Simulation summary

Im-3m Nb(110) on P63/mmc BaNiO3(11-20)
functional: r²SCAN+rVV10 with HSE06 band edges
remark: this method failed a lab check: a barrier's change between two metals on one substrate
barrier height ΦBn: 0.39 eV
barrier height ΦBp: 2.81 eV

tetragonal zirconia-type HfO₂(001)/Ag(111) interface
functional: r²SCAN+rVV10
interface distance d_int: 2.41 angstrom

orthorhombic Nb₂B₃(010)/orthorhombic KO(010)
functional: r²SCAN+rVV10 with HSE06 band edges
remark: this method failed a lab check: a barrier's change between two metals on one substrate
barrier height ΦBn: 3.35 eV
barrier height ΦBp: 0.89 eV

tetragonal NbP(103)/loellingite FeAs₂(010)
functional: r²SCAN+rVV10 with HSE06 band edges
remark: this method failed a lab check: a barrier's change between two metals on one substrate
barrier height ΦBn: 0.38 eV
barrier height ΦBp: 0.94 eV

amorphous SiO2/largely crystalline HfO2 with an oxide layer of 75% Mo and 25% V
functional: r²SCAN with HSE06's opening
remark: a learned potential made the glass
computed slab energy gap (Ec − Ev): 3.029 eV

film of tetragonal PbTiO₃(100) on cubic ThO₂(111)
functional: r²SCAN+rVV10 with HSE06 band edges
valence band step from ThO₂ to PbTiO₃: 1.20 eV
conduction band step from ThO₂ to PbTiO₃: -1.97 eV

Fm-3m PbF2(111) on Cmcm DyCl3(010)
functional: r²SCAN+rVV10 with HSE06 band edges
remark: 4f levels left out
valence band step from DyCl₃ to PbF₂: 0.34 eV

SrSi contact on α-Ga₂O₃(0001)
functional: r2SCAN
interfacial energy σ: -5.56 J m⁻²

P-3m1 SrMg2N2(0001) on I4122 CdAs2(100)
functional: r²SCAN+rVV10
W_sep: 0.76 J m⁻²
minimum interfacial distance: 2.19 angstrom
interfacial dipole energy: -1.38 eV

GeS/HfS₂ heterobilayer
functional: r²SCAN+rVV10 with HSE06 band edges
conduction band step from HfS₂ to GeS: 1.599 eV

tetragonal TaRu(111)/monoclinic Sc₂Si₂O₇(010)
functional: r²SCAN+rVV10
remark: this method failed a lab check: work of separation
W_sep: 2.52 J m⁻²

orthorhombic SnWO₄(010)/chalcopyrite AgAlTe₂(101)
functional: r²SCAN+rVV10
W_sep: 0.35 J m⁻²
minimum interfacial distance: 2.40 angstrom
interfacial dipole energy: -0.57 eV